Calculated properties

CH3NH2* dissociation to CH3NH* and H* on C54-phase TiSi2(131) with mixed Si/Ti termination (indexed with a < b < c) by RPBE//rev-vdW-DF2 -> forward activation barrier from the adsorbed reactant 1.08 eV, Ea,app (from the gas-phase reactant) 0.02 eV
reaction Ta(N(CH3)2)N* → TaN* + N(CH3)2* on N-terminated ε-TaN(10-11) by rev-vdW-DF2 (remark: this method puts whole depositions too far uphill) -> ΔrE for separately adsorbed species 0.16 eV
CH2NH2 adsorbate on the Si termination of hexagonal MoSi2(10-11) by RPBE//rev-vdW-DF2 (remark: the same calculation in rev-vdW-DF2 missed its lab check; the surface itself rearranges) -> ΔEf (vs. CH4(g), NH3(g), H2(g)) 1.14 eV
anatase TiO2 with 1 S for O in 8 formula units, stress-free, space group P1 by PBEsol (remark: not checked against measurements; functionals give different space groups) -> softest optical mode frequency at Γ (24 atoms per cell, LO-TO splitting not included) 58 cm^-1, frequency of the highest zone-center optical mode (24 atoms per cell, no LO/TO splitting) 789 cm^-1
amorphous InGaZnO4 (cooled at 270 K/ps), In atom (bonded to 5 O; 3.18 Å from the defect) at an O vacancy holding two H (charge 0; as two H on metals; the missing O was bonded to 2 In and 1 Ga; nearest metals Ga at 1.8 Å, In at 2.3 Å, Zn at 2.8 Å, In at 2.9 Å and Zn at 3.5 Å) by r2SCAN (remark: such values missed their lab check, which had only other elements; a learned potential made the glass; includes a lasting rearrangement of the glass) -> ¹¹⁵In nuclear quadrupole coupling constant (C_Q) 163 MHz, quadrupole asymmetry parameter η 0.71
SiO2 (amorphous, 4.1 surface OH per nm²), surface O atom (bonded to Si, and to S of the adsorbate; accepting an H bond from O; 0.9 Å below the adsorbate-free surface's top heavy atom) beside reacted SO2 (inserted into a surface Si-O bond), coverage = 0.69/nm2 by r2SCAN on r2SCAN+rVV10 geometries (remark: one small patch, and a learned potential made the glass; the surface is metastable, as it has a lower form; other products may be lower) -> Bader charge on O in the ground state -1.42 e, Bader charge on O in the core-hole state, including the charge of the hole -0.83 e
rutile-type TiO2 with 3 Ga and 3 Ta substituted on the Ti sublattice per 8-formula-unit cell, one quasi-random cell, stress-free, space group Imm2, the ideal rutile cell's axes a ≤ b, single domain at 0 K and fixed strain by PBEsol (remark: the same calculation in r2SCAN+rVV10 missed its lab check; a very soft mode makes the permittivity uncertain along one axis; the cell is polar, so this may be a frozen ferroelectric's response; its symmetry isn't settled; undoped rutile TiO2 comes out much too soft) -> average static dielectric constant 72.6, static dielectric constant along a 92.4, static permittivity εb 92.4, total (ionic + electronic) dielectric constant in the c direction 33.0
monoclinic hafnium(IV) oxide, nickel-on-hafnium substitution, spin-polarized, total moment 2 μB at charge state +2 and 1 μB at charge state +1 by r2SCAN (remark: the same atoms are lower as another defect; one charge would lose its carrier to a band; such energies were too low in their lab check) -> vertical luminescence energy for conduction-band electron capture, initial defect charge +2 4.20 eV